Calculated properties

## aqueous [La(C2H3O2)(OH)(H2O)7]⁺, capped square antiprismatic, singlet, ligand bound by 1 carboxyl O; ligand, in any protonation state: acetate
B3LYP-D4/C-PCM with no outer waters results
lanthanum–carboxyl oxygen bond length: 2.572 Å
La–O distance to the hydroxido ligand: 2.508 Å
shortest La–Ow bond distance: 2.657 Å
length of the longest lanthanum–water bond: 2.830 Å

## O-site C complexed with added H near the boundary between amorphous Al2O3 and the (001) face of bixbyite In2O3, 6.2 Å into the bixbyite In2O3 from interface 1
HISS results
remark: one site in one model; includes a wider rearrangement of the stack; the same calculation in HSE06 missed its lab check
ε(+3/-1) relative to the valence band maximum of bixbyite In2O3: 3.08 eV

## the transition state of the gas-phase protolysis MoF5 + CH3OH → Mo(CH3O)F4 + HF, doublet path
ωB97X-D3(BJ) results
H-F distance (forming bond): 1.11 Å
H–F Mayer bond order (forming bond): 0.56

## unsupported (100) nanosheet comprising 6 cationic layers of orthorhombic Pca21-HfO2, polar axis c, 1×2 cell, bare, doped with 2 Dy for Hf and 1 O vacancy per 51 Å² cell, dopants in the second cation layer
one-shot HSE06 on r2SCAN+rVV10 orbitals and geometries results
remark: the same calculation in r2SCAN+rVV10 missed its lab check; the doped film is only metastable with the dopants in the middle; includes a rearrangement of a face with the dopants in the middle
Dy dopant segregation energy referenced to the mid-film position, negative for favorable segregation: -0.169 eV per Dy

## monoclinic HfO2 [#14], defect pair of a tin-for-hafnium substitution and a carbon-for-oxygen substitution, in its lowest form at each charge
HSE06 results
remark: not checked against measurements
minimum principal component of the elastic dipole tensor, charge state -2, Fermi level at the valence band maximum (positive for expansion): 5.4 eV
middle of the three eigenvalues of the elastic dipole P, charge state q = -2, Fermi level pinned at the VBM, P > 0 for expansion: 10.3 eV
maximum eigenvalue of the elastic dipole tensor Pij for q = -2 and EF = E_VBM (positive = expansive): 19.9 eV

## pristine copper (111) substrate, Cl atom (bonded to Ta) of intact adsorbed TaCl5, coverage 1.14 per nm²
RPBE ΔSCF on r2SCAN+rVV10 geometries results
remark: not checked against measurements; a charge-transfer final state, so the main line may lie higher
ΔEB(Cl 2p3/2) + Φ(adsorbate-free surface), relative to the average over 5 Cl bonded to Ta in gaseous TaCl5: -3.19 eV

## As vacancy near the heterointerface of In0.5Al0.5As grown pseudomorphically on In0.5Ga0.5As(001), 5.1 Å into the In0.5Al0.5As from interface 1, at a site bonded to 2 Al + 2 In
HSE06 results
remark: one site in one model; one charge is only metastable; includes a wider rearrangement of the stack; this method missed its lab check
trap energy ET − EV for the -1/-2 transition, with respect to the In0.5Ga0.5As valence band: 1.31 eV
(-1/-2) charge transition level below the CBM of In0.5Ga0.5As: -0.79 eV
trap energy ET − EV for the -1/-2 transition, with respect to the In0.5Al0.5As valence band: 1.53 eV
(-1/-2) charge transition level below the CBM of In0.5Al0.5As: -0.20 eV

## Al on Si's site near the interface of pseudomorphic Si0.75Ge0.25 on Si(001), 2.1 Å into the Si0.75Ge0.25 from interface 1, at a site bonded to 4 Si
TASK results
remark: one site in one model; shallow levels aren't counted
stable charge state for EF from EV to EC in Si0.75Ge0.25: -1 e

## amorphous Hf2Si2O5N2, reaction Hf-N + H2 → Hf-H + H-N of one molecule with one Hf-N bond, at one 2.41 Å bond picked as typical, with the attacked Hf bonded to 5 O and 3 N, and the leaving N to 2 Si and 2 Hf at angles of 90°, 97° and 129° to the bond, in the product
r2SCAN+rVV10 results
remark: a learned potential made the glass; other bonds change too; the attacked bond doesn't fully break; the search may have missed a lower form; the product is barely a minimum
distance of the departing nitrogen atom from the attacked hafnium atom: 2.60 Å
Hf···H separation of the attacked centre and the guest molecule's attacking atom: 2.20 Å
r(attacking H···transferred H): 1.13 Å
N···H distance (leaving atom to transferred atom): 1.12 Å

## wurtzite AlN [P63mc], C on N's site next to interstitial H, charge +4, C1 symmetry
RPBE at r2SCAN's lattice results
remark: the structure may be metastable in r2SCAN
bond length r(H–C) in the defect centre: 1.084 Å

## the reaction RhCl(PF3)2* → RhCl(PF3)* + PF3* on Rh(211) precovered with 5.6 Cl per nm², 1.78 nm² cell
harmonic transition-state theory on optB88-vdW//rev-vdW-DF2 results
remark: the same calculation in rev-vdW-DF2 missed its lab check on clean surfaces' barriers; a bond is so stretched that an adsorbate may be little more than its pieces; an adsorbed state may be short-lived; it may split as it lands; may be too fast, as any rise to the separated fragments isn't counted
200 °C forward rate constant, log10(k/s⁻¹): 11.6
300 °C forward rate constant, log10(k/s⁻¹): 11.7
400 °C forward rate constant, log10(k/s⁻¹): 11.8

## SiO2(101) (α-cristobalite, 4.9 single silanols/nm²), band of the bend of OH bonded to Si (mixed with the Si-O stretch of OH bonded to Si; motion of the slab's own bonds; the higher in wavenumber of 2 such; one mode per cell) at the reacting site after the step Hf-O-H* + TiCl4 → Hf-O-TiCl3* + HCl (earlier: HfCl4 binds at O-H and loses Cl as HCl, then H2O replaces the grafted group's Cl with OH, releasing HCl (three times)), 1.6 nm² cell
PBEsol results
remark: such values missed their lab check in r2SCAN+rVV10; the product may have lower forms
band position (harmonic approximation): 959 cm^-1

## HfZrO4 [#7], defect pair of a silicon-for-hafnium substitution and a carbon-for-oxygen substitution, polar orthorhombic phase, Hf and Zr in alternate (001) planes, charge -1, spin 1/2, on the O site with 2 Hf and 2 Zr at a mean 2.19 Å, about C1 symmetry, nucleus: Hf with 6 O at 2.04 to 2.36 Å and 1 C at 2.35 Å, 2.35 Å from the atom with the most spin
HSE06 results
remark: this charge is never the stable one; the isotropic part lacks core polarization
isotropic hyperfine coupling constant of ¹⁷⁷Hf: 68.0 MHz
¹⁷⁷Hf anisotropic hyperfine parameter b (A∥ = a + 2b): 9.49 MHz

## amorphous Ga-Zn oxide (Ga:Zn = 1:1), O atom (neighbours Ga at 1.81 Å (which has 4 O), Ga at 1.83 Å (4 O), Zn at 2.04 Å (4 O); 2.28 Å from the defect) at an O vacancy (charge +2; the missing O was bonded to 1 Ga and 3 Zn; nearest metals Zn at 2.0 Å, Zn at 2.3 Å, Zn at 2.5 Å, Ga at 3.2 Å and Ga at 3.2 Å), 1 eV broadening, energy scale calibrated to ZnO's measured peak
r2SCAN with a full core hole results
remark: such values missed their lab check; a learned potential made the glass; includes a lasting rearrangement of the glass
O K-edge absorption onset at a cross section of 0.25 Mb: 532.27 eV
centre of gravity of the oxygen K-edge X-ray absorption spectrum over 528–548 eV: 538.91 eV
energy of the 1st of 5 peaks in the oxygen K-edge X-ray absorption spectrum: 533.8 eV
O K-edge absorption peak energy (2nd of 5 peaks): 536.2 eV
E_peak (O K-edge absorption, peak 3 of 5): 538.6 eV
position of the 4th of 5 absorption peaks at the O K edge: 540.7 eV

## O interstitial in 3:2:1 (In:Ga:Zn) amorphous In-Ga-Zn oxide, mean over sites
HSE06 results
remark: a learned potential made the glass; not checked against measurements; it may sooner change its charge at some sites; a lower hop is often missed
lowest single-hop barrier (charge -2, the spare oxide ion moves on): 0.79 eV

## amorphous gallium-zinc oxide (5:1 Ga:Zn), O atom (bonded to 3 Ga; to 2 Ga and 1 Zn without the defect; 2.49 Å from the defect) at an O vacancy holding one H (charge +1; as H on metal; the missing O was bonded to 3 Ga; nearest metals Ga at 1.7 Å, Ga at 2.7 Å, Ga at 2.8 Å, Ga at 3.1 Å and Ga at 3.4 Å)
LAK on r2SCAN geometries results
remark: such values missed their lab check; a learned potential made the glass
oxygen-17 quadrupolar coupling C_Q: 4.32 MHz

## non-crystalline SiC hydrogenated to 42 at.% H (cell formula Si40C44H60), reaction Si-C + HBr → Si-Br + H-C of one molecule with one Si-C bond, at one 1.88 Å bond picked as typical, with the attacked Si bonded to 3 C and 1 Si, and the leaving C to 2 H and 2 Si at angles of 101°, 113° and 116° to the bond
PBE0-D3(BJ) on r2SCAN+rVV10 geometries results
remark: barely checked against measurements; the glass is a bond-switching model; other bonds change too; probably about 0.2 eV too low, to judge by coupled cluster on molecules; a higher saddle may lie on the way
reaction barrier measured from the free molecule and the empty glass: 1.99 eV
activation energy Ea from the lowest-energy pre-reaction state at the bond: 0.57 eV

## oxidative attack of H2O2 on the In–As bond of the In(OH)2(H2O)–AsH2 cluster model of InAs in water, 2 further explicit waters, etchant at 1 mol/L, multistep oxidation
ωB97M-V/SMD//B3LYP-D4 results
remark: this method missed its lab check; probably too high, as this functional overestimates saddles with a long O-O bond; the metal has fewer neighbors than in many solids, so may react far more easily than its film; the metal may hold too few waters; ωB97M-V's barriers on metals are below measured ones
gas-phase ΔEel part of the activation Gibbs energy at 25 °C: 140.9 kJ/mol
solvation contribution to the Gibbs free energy of activation (implicit solvent, 25 °C): -3.3 kJ/mol
zero-point energy contribution to the Gibbs free energy of activation at 25 °C: -11.3 kJ/mol
ΔH‡_thermal (25 °C, excl. ZPE): 4.0 kJ/mol
entropic contribution (−TΔS‡) to the Gibbs free energy of activation at 25 °C: -4.9 kJ/mol

## rutile-phase GeO2 (space group P42/mnm) with 6.25% of the Ge atoms replaced by Nb (2.2×10²¹ cm⁻³), periodic array of neutral dopants, at the undoped r2SCAN lattice, no spin-orbit coupling
HSE06 on r2SCAN geometries results
remark: not checked against measurements
average energy above EV of the second-lowest majority-spin Nb d-derived level in the CB: 5.67 eV
lower edge of the second-lowest majority-spin Nb d resonance in the conduction band relative to the valence band maximum: 5.64 eV
top of the second-lowest majority-spin Nb d level in the conduction band above the valence band edge: 5.69 eV
niobium (Nb) d level filling, second-lowest majority-spin level in the conduction band: 0.0 %
Nb character of the second-lowest majority-spin Nb d resonance in the conduction band: 79 %

## Ti2AlC [#194], interstitial sodium atom
r²SCAN results
remark: not checked against measurements; a structure wasn't relaxed in its final electronic state; it pushes an atom of Al off its site
solution energy of Na relative to bulk Na: 3.49 eV

## amorphous-phase In2O3, O atom (bonded to 4 In; 3.97 Å from the defect) at interstitial H (charge -1; as a hydroxyl; nearest metals In at 2.4 Å, In at 2.6 Å, In at 2.6 Å, In at 2.9 Å and In at 2.9 Å)
HSE06 on r2SCAN geometries results
remark: such values missed their lab check; a learned potential made the glass; it may ionize in a larger cell; metals trap two of the electrons, and in HSE06 such forms are almost never as stable as charge +1; includes a lasting rearrangement of the glass; the sign means little, as η is near 1
oxygen-17 quadrupolar coupling C_Q: -1.60 MHz

## zinc-blende GaP, defect pair of an oxygen-for-phosphorus substitution and a magnesium-for-gallium substitution, charge -1, spin 1/2, about Cs symmetry, nucleus: Ga with 4 P at 2.35 to 2.36 Å, 3.87 Å from the atom with the most spin, mean of 2 alike
DD-PBE0 on HSE06 geometries results
Voronoi atomic spin population ρ: 0.027 electrons

## complex of one oxygen vacancy and 2 hydrogen atoms near the interface of Al2O3 on the cation-terminated In0.5Ga0.5As(001) surface, 0.1 Å into the In0.5Ga0.5As from interface 1, the upper cation-terminated (001) face of In0.5Ga0.5As against Al2O3
HSE06 results
remark: one site in one model; not checked against measurements
passivation energy referenced to molecular H2 (negative = exothermic, EF at mid-gap of In0.5Ga0.5As): 0.02 eV

## AbbA BccB bilayer of GaSe-type Ga2SSe with an S/S interface, atomic planes Se-Ga-Ga-S-S-Ga-Ga-Se from the bottom, sites lettered from the bottom, anions in capitals
optB86b-vdW results
remark: not checked against measurements
electrostatic potential step Δφ across the slab (vacuum above minus below): -8.4 mV
rigid-layer shear (C) mode frequency: 15.5 cm^-1
rigid-layer breathing mode frequency: 27.6 cm^-1
interlayer electrostatic potential difference (top minus bottom, averaged over each layer's atoms): -9.0 mV

## RhSi [#62], vacancy-mediated migration of titanium, on Rh's site, paired with a vacancy of Rh, axes b < a < c
r²SCAN results
remark: this method missed its lab check; an upper bound
diffusion activation energy at constant vacancy concentration: 2.57 eV

## Sn-doped polar orthorhombic ZrO2 (Pca2₁) with Sn on 6.25% of cation sites, clamped to the polar phase's (001) plane at +2% biaxial strain, in its own lowest orientation, one quasi-random Zr30Sn2O64 cell
r²SCAN results
remark: not checked against measurements
shortest cell edge in the pseudocubic setting: 5.021 Å
intermediate pseudocubic lattice parameter: 5.169 Å
pseudocubic long-axis length: 5.403 Å

## amorphous indium-gallium oxide (3:1 In:Ga), O atom (neighbours Ga at 1.86 Å (which has 5 O), In at 2.02 Å (4 O), In at 2.20 Å (6 O)), defect-free, quenched sample 7, 1 eV broadening, energy scale calibrated to ZnO's measured peak
r2SCAN with half a core hole results
remark: not checked against measurements; a learned potential made the glass
σ_peak (O K-edge absorption, 1st of 3 peaks): 0.76 Mb
O K-edge XAS intensity at the top of peak 2 of 3 (as a cross section): 0.81 Mb
O K-edge absorption cross section at the 3rd of 3 peaks: 1.01 Mb

## wurtzite InN [P63mc], As on N's site, neutral
HSE06 results
isotropic on-site force constant of As: 15.0 eV/Å²

## Si/Ti-terminated TiSi(210) with one Ti atom 0.8 Å below the surface replaced by Rh, axes b < c < a
BEEF-vdW on rescaled rev-vdW-DF2 geometries results
remark: the same calculation in rev-vdW-DF2 missed its lab check on pure metals
ΔE_sub (Rh from Rh(s), Ti to Ti(s)): 0.39 eV
energy of the impurity at this site relative to the same kind of site 5.1 Å deep (negative means more stable here): -0.75 eV

## gaseous SbCl2(NHtBu), name: (tert-butylamido)dichloroantimony
G0W0@ωB97X-D3(BJ)//ωB97X-D3(BJ) results
remark: not checked against measurements
ionization energy of occupied level 20, counted from the highest, degenerate levels grouped: 24.3 eV
ionization energy of occupied level 21, counted from the highest, degenerate levels grouped: 24.4 eV
ionization energy of occupied level 22, counted from the highest, degenerate levels grouped: 25.2 eV
ionization energy of occupied level 23, counted from the highest, degenerate levels grouped: 27.8 eV

## gas-phase protolysis Ni(EtCp)2 + HCl → Ni(EtCp)Cl + EtCpH, EtCpH: 1-ethylcyclopentadiene
ωB97X-D3(BJ) results
d(Ni-C) for the reacting bond of reactant 1: 2.18 Å
MBO of the reacting Ni–C bond in reactant 1: 1.85
Hirshfeld stockholder charge of the first reactant's nickel atom: 0.22 e
reacting H-Cl bond distance in reactant 2: 1.28 Å
BO_Mayer(H–Cl) of the reacting bond in reactant 2: 0.99

## interstitial H in amorphous In-Ga-Mg oxide (In:Ga:Mg = 1:1:1), charge -1, with H bonded to In at 1.91 Å, In at 1.95 Å, and 2.66 Å from the nearest O
r²SCAN results
remark: a learned potential made the glass; this method's wavenumbers just missed their lab check
top harmonic frequency among the H vibrations: 1473 cm^-1
net Bader charge of H: -0.49 e